Computed values

r2SCAN meta-GGA gives neutral antisite Sb on the P sublattice in In6P2As3Sb (P2/m, monoclinic) (calculated in a cell of 24 atoms) a mean outward shift of the defect site's first shell of neighbours of 0.182 Å and a largest shift of a host atom of 0.217 Å.